Crystal  Symmetry  Case  Theory  Remark  Result
GaGe2Si15Te2  Cmc21  -  r²SCAN+D4  -  calculated band gap 0.60 eV
(11-20)-oriented AgSnSbTe3 surface  P3m1  -  r2SCAN meta-GGA  -  surface energy 0.31 J/m2
LiCu3O4  P2/m  -  r2SCAN meta-GGA  -  density 5.35 g/cm³; energy above competing phases 25 meV/atom; cohesive energy 4.08 eV/atom; states at Fermi level 0.26 per eV per atom
(130)-oriented Ta3WSi2 surface  Fmm2  -  r2SCAN meta-GGA  -  work function 4.36 eV
CuIn11W12O48  C2/m  -  r²SCAN+U  -  shear modulus 87 GPa; Young's modulus 230 GPa
natisite-type Li2TiSiO5  -  -  r2SCAN meta-GGA  -  net magnetic moment 0.00 μB/atom
rhombohedral MoS2  -  -  r²SCAN+rVV10  -  binding energy of a hydrogen-like acceptor 81.5 meV; orbital radius of a hydrogen-like acceptor 8.0 Å; static permittivity that screens a point charge 11.3
CoRuAu2Al3  Cmcm  spin polarisation off  r2SCAN meta-GGA  -  density 10.79 g/cm³; cohesive energy 4.59 eV/atom
Nb4PS9  P3m1  -  r²SCAN+rVV10  -  volume 26.3 Å³/atom
Cr2ZrTe4  P21/m  -  r²SCAN+rVV10  -  volume 25.6 Å³/atom
YTa3W2MoS12  P21/m  spin polarisation off  r²SCAN+rVV10  -  density 6.53 g/cm³; cohesive energy 5.93 eV/atom
TeSe2  P-3m1  -  rev-vdW-DF2  -  net magnetic moment 0.00 μB/atom
KMg3Ti2Sb3O15  P-3  -  r²SCAN+rVV10  -  formation energy -2.48 eV/atom
Li7Ho2Ir4B6  P4/mbm  -  DFT (PBEsol)  4f moments left out  net magnetic moment 0.00 μB/atom
Be3B2O3N2  R3m  -  r2SCAN meta-GGA  -  formation energy -2.23 eV/atom
Sc2O3  Pna21  F_{i}  the study of a defect (r²SCAN, against HSE06's band edges)  -  defect's formation energy in mid-gap, under the growth that favours it 0.48 eV; mid-gap cost of interstitial F from its element -2.90 eV